At the r2SCAN+rVV10 level, Ba(O₂)₅ in P4/mcc, tetragonal shows a hole mass (in the ab plane) of 3.4 m_e and a hole mass (along c) of 4.6 m_e.
According to r2SCAN, Mg₃Si₂As₄ in C2/c, monoclinic has a hole mass (at 12° from c) of 0.32 m_e, a hole mass (along b) of 0.74 m_e and a hole mass (at 12° from the normal to the bc plane) of 3.2 m_e.
According to r2SCAN+U, Cr2F5 in C2/c has a hole mass (at 21° from the normal to the bc plane) of 3.7 m_e.
At the r2SCAN+rVV10 level, C₂₂H₄₀N₄ in P1̄, triclinic shows a hole mass (at 17° from [1−10]) of 14 m_e.
According to r2SCAN, LiTl₂Pu₃O₁₂ in R3̄m, rhombohedral has a hole mass (in the ab plane) of 2.4 m_e and a hole mass (along c) of 3.9 m_e.
According to r2SCAN, barium vanadium sulfide in Pnma, orthorhombic has a hole mass (along a) of 2.5 m_e, a hole mass (along b) of 4.4 m_e and a hole mass (along c) of 22 m_e.
At the r2SCAN+rVV10 level, SrCaZnSbAs in Cmc2₁, orthorhombic shows a hole mass (along a) of 0.18 m_e, a hole mass (along b) of 1.0 m_e and a hole mass (along c) of 1.2 m_e.
According to r2SCAN, rubidium magnesium phosphate in Pna2₁, orthorhombic has a hole mass (along a) of 3.9 m_e, a hole mass (along b) of 12 m_e and a hole mass (along c) of 23 m_e.
According to r2SCAN, Dy₃CuSiS₇ in P6₃, hexagonal has a hole mass (in the ab plane) of 1.1 m_e and a hole mass (along c) of 4.2 m_e.
According to r2SCAN+U, CaLaMnMoO6 in Pc has a hole mass (along b) of 2.0 m_e, a hole mass (along a) of 2.1 m_e and a hole mass (normal to the ab plane) of 14 m_e.
According to r2SCAN, SrZnB₂O₅ in C2, monoclinic has a hole mass (along b) of 2.1 m_e, a hole mass (at 5° from [10−1]) of 2.9 m_e and a hole mass (at 22° from [101]) of 22 m_e.
At the r2SCAN level, Ca₄SbAsO in I4mm, tetragonal shows a hole mass (in the ab plane) of 0.33 m_e and a hole mass (along c) of 1.6 m_e.